Calculated properties

PET-OMAD-S (machine-learned potential) predicts that TaNbCN [P3m1] (+1% [1-100] uniaxial strain, lateral dimensions fixed) has an energy relative to the unstrained cell of 1.675 meV/atom and a uniaxial stress, positive in tension of 4.729 GPa.
PET-OMAD-S+D3(BJ) (machine-learned potential) gives ordered LiGa0.5Al0.5O2 [C2/m] ((010) biaxial strain, ε = -1.5%) an energy relative to the unstrained cell of 3.845 meV/atom and a mean in-plane stress, positive in tension of -5.150 GPa.
MACE-MPA-0 (machine-learned potential) predicts that ordered Hf0.5Zr0.5GeO4 [I-4] (uniaxial [001] strain of -1.5%) has an energy relative to the unstrained cell of 1.804 meV/atom and a uniaxial stress, positive in tension of -3.648 GPa.
PET-OMat-S (machine-learned potential) gives ordered Ge0.25Si0.75 [R3m] ((0001) biaxial strain, ε = -1.5%) an energy relative to the unstrained cell of 5.895 meV/atom and a mean in-plane stress, positive in tension of -3.047 GPa.
MACE-MPA-0 (machine-learned potential) gives tetragonal perovskite SrRuO3 [I4/mcm] ((001)-plane biaxial strain: -3%, cell clamped out of plane) an energy relative to the unstrained cell of 26.04 meV/atom and a mean in-plane stress, positive in tension of -11.98 GPa.
GFN1-xTB (tight binding) gives In2Ga2N3As [Pm] (uniaxial [100] strain of +0.75%) an energy relative to the unstrained cell of 0.283 meV/atom and a uniaxial stress, positive in tension of 0.734 GPa.
GFN1-xTB (tight binding) gives ordered Ga0.2Al0.8As [Imm2] (+1% [001] uniaxial strain, lateral dimensions fixed) an energy relative to the unstrained cell of 0.598 meV/atom and a uniaxial stress, positive in tension of 0.866 GPa.
PET-MAD-S 1.6 (machine-learned potential) predicts that CoNi3Ge2Si2 [Pm] (+6.75% shear strain between [001] and [010]) has an energy relative to the unstrained cell of 16.77 meV/atom and a shear stress of 6.327 GPa.
GGA-PBE gives ordered Al0.625Ga0.375N [P-4] ((100) biaxial strain, ε = -1.2%) an energy relative to the unstrained cell of 2.799 meV/atom and a mean in-plane stress, positive in tension of -3.342 GPa.
GFN1-xTB (tight binding) gives Sn2PbSi5 [Pm] (+2.4% biaxial strain in the (001) plane) an energy relative to the unstrained cell of 10.44 meV/atom and a mean in-plane stress, positive in tension of 2.630 GPa.
PET-MAD-S 1.6 (machine-learned potential) predicts that NiAgCu2 [P21/m] (-3% biaxial strain in the (010) plane) has an energy relative to the unstrained cell of 18.96 meV/atom and a mean in-plane stress, positive in tension of -7.745 GPa.
PET-OMat-S (machine-learned potential) predicts that CoCuRh4O8 [F-43m] (-1.5% uniaxial strain along [001]) has an energy relative to the unstrained cell of 0.896 meV/atom and a uniaxial stress, positive in tension of -1.638 GPa.
MACE-MPA-0+D3(BJ) (machine-learned potential) predicts that La2Si2O7 [Fd-3m] (uniaxial [001] strain of -2.4%) has an energy relative to the unstrained cell of 5.194 meV/atom and a uniaxial stress, positive in tension of -6.139 GPa.
GGA-PBE predicts that ordered In0.5Ga0.5As0.5Sb0.5 [Pmm2] ((100)-plane biaxial strain: +1.6%, cell clamped out of plane) has an energy relative to the unstrained cell of 5.374 meV/atom and a mean in-plane stress, positive in tension of 1.692 GPa.
PET-OMat-S (machine-learned potential) gives LiLaPbP2 [Pmmm] (-2.25% biaxial strain in the (001) plane) an energy relative to the unstrained cell of 9.930 meV/atom and a mean in-plane stress, positive in tension of -3.234 GPa.
PET-MAD-S 1.6 (machine-learned potential) gives Au3In2 [P-3m1] (+1.2% biaxial strain in the (0001) plane) an energy relative to the unstrained cell of 2.237 meV/atom and a mean in-plane stress, positive in tension of 1.421 GPa.